dangling bond on a Ga atom bonded to three N, with Cl added, near the interface of SiO2 on the polar orientations of GaN, depth 0.6 Å in the GaN, Ga-polar (0001) face against SiO2, interface 1 by HSE06 (remark: one site in one model; one charge is only metastable; a lower structure may be missing; the passivant also bonds to other atoms; the passivant doesn't stay bonded at the defect; the defect moves or rebonds away from this site; this method missed its lab check) => transition level above valence band of GaN (+2/0) -0.05 eV, transition level above valence band of GaN (+1/0) -0.07 eV
the reaction CH3CH* → CH3* + CH* on Al/Ru-terminated RuAl(110) by rev-vdW-DF2 => C-C distance in the transition state (breaking bond) 1.98 Å, magnitude of the transition state's imaginary frequency (rigid slab) 509 cm-1, net Bader charge on the adsorbate in the transition state -0.69 e, zero-point correction to the forward barrier -0.05 eV
isolated Sb adatom at the B-type step (triangular microfacet) on Ru(0001) by transition-state theory on PBEsol (remark: the same calculation in r2SCAN+rVV10 missed its lab check on barriers; the prefactor is assumed, and may be tenfold off) => rate per path of descending the step by exchange (25 °C) 2.8e-05 s⁻¹, rate per path of descending the step by exchange (100 °C) 0.067 s⁻¹, rate per path of descending the step by exchange (250 °C) 480 s⁻¹, rate per path of descending the step by exchange (400 °C) 65000 s⁻¹
reaction step from Al(CH3)2* and CoCl2* to Al(CH3)2Cl* and CoCl* on the Co(0001) facet by harmonic transition-state theory on r2SCAN+rVV10//rev-vdW-DF2 (remark: the same calculation in rev-vdW-DF2 missed its lab check on barriers; the path may rise further; only an estimate, as no saddle converged; a reactant or product has no intact minimum; further bonds break past the saddle) => log10 of the forward rate constant in s⁻¹ (200 °C, per site at unit coverages) 9.1, log10 of the forward rate constant in s⁻¹ (300 °C, per site at unit coverages) 9.7, log10 of the forward rate constant in s⁻¹ (400 °C, per site at unit coverages) 10.1
diamond cubic Si, Fe interstitial complexed with Au on a lattice site, net charge 0, electron spin 3/2, roughly Cs local symmetry by r2SCAN on HSE06 geometries => net spin on all the Au atoms 0.00 electrons, net spin on all the Fe atoms 2.58 electrons, net spin on all the Si atoms 0.41 electrons
wurtzite ZnO, substitutional Ru on the Zn site, overall spin moment 1 μB when the defect charge is +3, 0 μB when it is +2 by DD-r2SCAN (remark: such values missed their lab check) => relaxation energy (charge +3, from the geometry of charge +2) 0.80 eV, Huang Rhys factor (charge +3, from the geometry of charge +2) 23, effective phonon energy (charge +3, along the +3/+2 configuration coordinate) 30 meV, relaxation energy (charge +2, from the geometry of charge +3) 0.90 eV, Huang Rhys factor (charge +2, from the geometry of charge +3) 24, effective phonon energy (charge +2, along the +3/+2 configuration coordinate) 33 meV
amorphous In-Zn oxide (In:Zn = 1:1), In atom (bonded to 5 O; 2.20 Å from the defect) at an O vacancy (charge +2; the missing O was bonded to 2 In and 2 Zn; nearest metals In at 2.2 Å, Zn at 2.3 Å, Zn at 2.5 Å, In at 2.7 Å and Zn at 2.9 Å) by LAK on r2SCAN geometries (remark: such values missed their lab check, which had only other elements; a learned potential made the glass; includes a lasting rearrangement of the glass; the sign means little, as η is near 1) => quadrupole coupling C_Q of ¹¹⁵In 295 MHz
wurtzite GaN (space group P63mc), B on Ga's site next to interstitial N, charge -1, Cs symmetry, local vibrational mode: the 7th highest of 10, mostly of atoms other than the defect's B and N, in a phonon gap by r²SCAN (remark: its lab check passed, but had no case like this) => isotope shift of the harmonic wavenumber (¹⁰B in place of ¹¹B at the defect's B) 3.0 cm-1, isotope shift of the harmonic wavenumber (¹⁵N in place of ¹⁴N at the defect's N) -0.4 cm-1
(100) crystal plane of beta-phase ZrF4, as a surface, ligand transfer F* + B(CH3)3 → CH3* + BF(CH3)2, which hands CH3 to a top Zr atom (originally bonded to 6 F), lateral cell area of 1.54 nm² by RPBE//r2SCAN+rVV10 (remark: not checked against measurements) => adsorption energy before reaction (negative if bound) 0.31 eV, reaction energy (from the separated reactants to the separated products) 0.93 eV, reaction energy (from the separated reactants to the adsorbed products, before desorption) 1.17 eV, desorption energy of the gaseous product -0.23 eV
fourth intermediate in the aqueous cleavage of the Si-N bond of Si(NH2)2(OH)-N(SiH3)2 (a cluster model of silicon nitride) by HF with HCl, 3 further explicit waters, etchant at 1 mol/L, its parts already together, associative path; at this point: adduct by B3LYP-D4/C-PCM => Si-N distance (bond to the leaving group) 1.821 Å, Si-F distance (new bond) 1.747 Å, angle between the new bond and the bond to the leaving group 91 degrees
zinc-blende InP (space group F-43m), substitutional Ti on the In site, overall spin moment 0 μB when the defect charge is +1, 1 μB when it is 0 by HSE06 (remark: such barriers missed their lab check, and real ones can be far lower) => classical capture barrier from the configuration-coordinate curves (electron capture at charge +1) 0.45 eV, Marcus capture barrier (electron capture at charge +1) 0.40 eV, classical capture barrier from the configuration-coordinate curves (hole capture at charge 0) 0.20 eV, Marcus capture barrier (hole capture at charge 0) 0.19 eV
amorphous ternary oxide containing gallium and zinc in a mole ratio of 5 to 1, hydroxyl's O at an O vacancy holding two H (charge +2) by LAK ΔSCF on r2SCAN geometries (remark: a learned potential made the glass; without the cell's charged background, about 0.2 eV higher per unit of positive charge) => core-level O 1s binding-energy shift (relative to its element's mean in the defect-free film, mean over 8 sites) 1.60 eV, core-level O 1s binding-energy shift (relative to its element's mean in the defect-free film, lowest of 8 sites) 0.98 eV, core-level O 1s binding-energy shift (relative to its element's mean in the defect-free film, highest of 8 sites) 2.25 eV
rutile GeO2 (P42/mnm) with Cl/(Cl+O) = 3.12% (2.2×10²¹ cm⁻³), periodic neutral impurities, r2SCAN lattice of the undoped host, spin-orbit coupling neglected by TASK on r2SCAN geometries (remark: not checked against measurements) => number of free electrons per dopant 1
hydroxylated α-cristobalite SiO2(101) (single silanols, 4.9 OH/nm²), band of the antisymmetric C-H stretch of CH3 bonded to Si (6 modes per cell) at the reacting site before the step O-SiMe3* + SiCl4 → O-SiCl3* + SiMe3Cl (earlier: SiMe3(NMe2) binds at O-H and loses NMe2 as HNMe2), lateral cell size 1.6 nm² by rev-vdW-DF2 => mean length of the stretching bonds 1.103 Å
interstitial H near the interface of Si2N2O on Si(001), 2.7 Å into the Si from interface 1, bonded to 1 N at charge +1, bonded to 1 Si at charge -1 by HISS (remark: one site in one model; its depth differs with its charge; the same calculation in HSE06 missed its lab check) => transition level above valence band of Si (+1/-1) 1.23 eV
cubic Y2O3 (space group Ia-3), substitutional Si on the Y site complexed with substitutional F on the O site, charge +2, C1 symmetry, local vibrational mode: the 2nd highest of 4 by r²SCAN (remark: its lab check passed, but had no case like this) => isotope shift of the harmonic wavenumber (³⁰Si in place of ²⁸Si at the defect's Si) -11.8 cm-1
Sb-for-Si substitution at the coincidence interface of Ru(0001) on tetragonal MoSi2(110), 1 solute per 1.24 nm², 7:19 surface unit cell match, twist angle 4.2°, Ru strain 1.6% and 1.3% by r²SCAN (remark: not checked against measurements; an idealized interface, with no sites tried inside the Ru; the conductor would break within itself first) => free-surface segregation energy from a substitutional site in bulk MoSi2 (negative if bound) (solute on the MoSi2 fracture surface) -2.59 eV
Σ11 (113)[1-10] symmetric tilt grain boundary in fluorite NiSi2, 42-site bicrystal, 3.8 Å wide at its narrowest, GBs every 12 Å, 450 eV basis cutoff, strained along the GB normal at 0 K with lateral lattice constants fixed, ε = 0 at the pristine bicrystal length, positive = tensile by r²SCAN => normal stress (at 0% strain) 0.1 GPa, normal stress (at 3% strain) 6.6 GPa, normal stress (at 6% strain) 11.9 GPa, normal stress (at 9% strain) 16.1 GPa, normal stress (at 12% strain) 19.0 GPa, normal stress (at 12.75% strain) 19.5 GPa
AlN:Te (P63mc, [Te] = 1.3×10²¹ cm⁻³, 2.78% of N sites), neutral dopants repeated periodically, r2SCAN lattice constants of the undoped host, site symmetry m (Cs), SOC neglected by r²SCAN (remark: not checked against measurements; the valence band edge is ill-defined) => shift on doping of the lowest level into which the valence band edge splits (minority spin) -0.251 eV, spectral weight of the lowest level into which the valence band edge splits (minority spin) 61 %, shift on doping of the second-lowest level into which the valence band edge splits (minority spin) 0.490 eV, spectral weight of the second-lowest level into which the valence band edge splits (minority spin) 33 %
a-InGaZnO4 at a low density of 5.24 g/cm³, O atom (bonded to 2 In and 1 Zn; 2.79 Å from the defect) at an O vacancy with one H 3.1 Å away (charge -1; as H on metal; the missing O was bonded to 1 In, 2 Ga and 1 Zn; the metals nearest to the vacant site are Zn at 1.6 Å, In at 2.0 Å, Ga at 2.3 Å, In at 3.2 Å and Ga at 3.4 Å) by r²SCAN (remark: such values missed their lab check; a learned potential made the glass; it may ionize in a larger cell; metals trap two of the electrons, and in HSE06 such forms are almost never as stable as charge +1) => quadrupole coupling C_Q of ¹⁷O 4.39 MHz, field-gradient asymmetry η 0.69
diffusion of the Co vacancy along the Σ11 (113)[1-10] symmetric tilt grain boundary in fluorite CoSi2 by r²SCAN (remark: not checked against measurements) => migration barrier (along [1-10]) 2.06 eV
amorphous HfO2 surface with OH at an areal density of 6.7 nm⁻², surface O atom (bonded to 2 H and Hf; donating an H bond to O; 1.1 Å below the adsorbate-free surface's top heavy atom) beside intact adsorbed NbCl5, coverage = 0.84/nm2 by r2SCAN+rVV10 (remark: one small patch, and a learned potential made the glass; a bond of the surface opens) => shortest bond length O-H 0.96 Å, longest bond length O-H 1.02 Å, bond length O-Hf 2.18 Å, hydrogen-bond length from H to its acceptor (donated to O) 1.48 Å
hydrogenated amorphous Si network (H12Si108) in which 10% of the atoms are H, reaction Si-H + HCl → Si-Cl + H2 of one molecule with one Si-H bond, at one 1.49 Å bond picked as typical, with the attacked Si bonded to 2 H and 2 Si, and the leaving H to 1 Si, in the product by r2SCAN+rVV10 (remark: a learned potential made the glass) => Bader charge of the attacked Si 0.99 e, Bader charge of the molecule's Cl -0.78 e
TiC (space group Fm-3m), Hf diffusion by exchange with a vacancy, occupying the Ti lattice site, associated with a missing Ti atom by RPBE on r2SCAN geometries (remark: not checked against measurements) => solute-vacancy binding energy (positive if they attract) 0.10 eV
zircon (ZrSiO4), Si-site vacancy complexed with substitutional P on the Si site, charge 0, spin 1/2, about Cs symmetry, nucleus: Zr with 8 O at 2.11 to 2.26 Å, 2.15 Å from the atom with the most spin by PBEsol on HSE06 geometries => quadrupole coupling eQVzz/h of ⁹¹Zr -24.0 MHz, net spin on the atom (in its Voronoi cell) -0.017 electrons
initially adsorbate-free W(110) slab with H added at an areal density of 4.7 nm⁻², recoil ejection of W from the surface, θ = 0° kick along the outward normal to W, 11.54 eV, anchored by 10 W-W and 2 W-H bonds, 1.11 Å below the highest atom, 0.85 nm² cell, 0 K, single trajectory by r2SCAN molecular dynamics => gain in potential energy (at 16.19 fs) 1.30 eV, gain in potential energy (at 31.59 fs) 2.86 eV, gain in potential energy (at 49.19 fs) 4.51 eV, gain in potential energy (at 68.99 fs) 6.27 eV, gain in potential energy (at 93.19 fs) 7.89 eV, gain in potential energy (at 123.84 fs) 9.10 eV
V2AlC (space group P63/mmc), Rh migration by the interstitial mechanism by RPBE on r2SCAN geometries (remark: not checked against measurements) => migration barrier (within the (001) plane) 0.24 eV, solution energy at the highest saddle (against bulk Rh) 2.16 eV
As2Se3 with an amorphous structure, one HF molecule, closest guest–host pair H···Se at 2.04 Å, in one cell's bottleneck centred 2.24 Å from the nearest atom of the glass without the guest by rev-vdW-DF2 on r2SCAN+rVV10 geometries (remark: not checked against measurements; a learned potential made the glass; a lower path may be missing) => barrier to permeation (highest point of the easiest path through the glass, relative to the free gas) 0.26 eV, barrier to diffusion (highest point of the easiest path through the glass, relative to the lowest site) 0.74 eV
alpha-Al2O3 (space group R-3c), Ga on Al's site next to La on Al's site, charge -1, spin 1/2, about C1 symmetry, nucleus: Ga with 5 O at 1.98 to 2.26 Å, part of the defect and with the most spin by PBEsol on HSE06 geometries (remark: this charge is never the stable one; the isotropic part lacks core polarization) => isotropic ⁶⁹Ga hyperfine coupling a 7501 MHz, axial ⁶⁹Ga hyperfine coupling b (A∥ = a + 2b) 6.52 MHz
wurtzite GaN with Be on 12.5% of the cation sites and Sn on 12.5% of the cation sites, stress-free, one quasi-random Ga36Be6Sn6N48 cell, lowest unconstrained path found for polarization reversal in 48 formula units by r2SCAN+rVV10 => volume per cation site (at the transition state) 23.13 Å³, c/a ratio (at the transition state) 1.645, calculated band gap (at the transition state) 1.45 eV
a-InGaZnO (In:Ga:Zn = 2:3:1), In atom (bonded to 5 O; 3.02 Å from the defect) at an O vacancy holding two H (charge +2; as one H on metal and a hydroxyl; the missing O was bonded to 2 In and 2 Ga; nearest metals Ga at 1.9 Å, Ga at 2.4 Å, In at 2.5 Å, In at 3.0 Å and In at 3.4 Å) by HSE06 on r2SCAN geometries (remark: such values missed their lab check, which had only other elements; a learned potential made the glass) => quadrupole coupling C_Q of ¹¹⁵In 324 MHz
a regular Ge-Ge bond with added H near the interface of nitrided GeO2 on Ge(001), 1.1 Å into the Ge from interface 2 by HISS (remark: one site in one model; its rebonding leaves an atom further out short of a bond; the passivant doesn't stay bonded at the defect; not checked against measurements) => binding energy (positive if bound) relative to a free H atom (charge +1 before and after) 3.90 eV